Task: estimate the HSE06-D3(BJ)//r²SCAN+rVV10 result for the reaction Si-H* + SiH3Me → Si-SiH2Me* + H2 (SiH3Me = methylsilane) on Si(110), with one H on each top Si atom (1.25 nm² cell) (remark: r2SCAN+rVV10 missed its lab check on barriers; a lower path may exist).
Answer: activation energy Ea referenced to the adsorbed state 2.45 eV and TS energy relative to separated reactants 2.17 eV

Task: estimate the r²SCAN+rVV10 result for the reaction AsH3(g) → AsH2* + H* (dissociative adsorption; AsH2 goes to the Si atom and H to the Sb atom) at the two atoms of one dimer (bare Si and bare Sb) on unpassivated, adsorbate-free Si(001) surface, 2×1 (2.36 nm² supercell) (remark: this method missed its lab check on barriers; a barrierless path may exist; a lower path may exist; the adsorbed state is at another site).
Answer: Ea (relative to the adsorbed state) 1.22 eV